DFT results

β-SiC, nitrogen interstitial defect, 3C polytype, charge 0, spin 1/2, about C2v symmetry, nucleus: C with 1 N at 1.38 Å and 2 Si at 1.79 Å, with the most spin by r2SCAN on HSE06 geometries (remark: in a test radical the isotropic part was over 25% off the all-electron value) -> isotropic ¹³C hyperfine coupling a 119 MHz, axial ¹³C hyperfine coupling b (A∥ = a + 2b) 68.9 MHz